Computed values

With HISS, we obtain for a Si dangling bond (backed by two O and one Si) near the interface of SiO2 on Si(110) (1.4 Å into the amorphous SiO2 from interface 1, total charge 0, reaction: Si-H + NH3 → Si-NH2 + H2) (remark: one path at one site in one model; an end point may not be fully relaxed; more than one step, with one saddle converged; not checked against measurements) a relative energy of the transition structure (zero: neutral passivated defect alone + gaseous NH3) of 1.98 eV.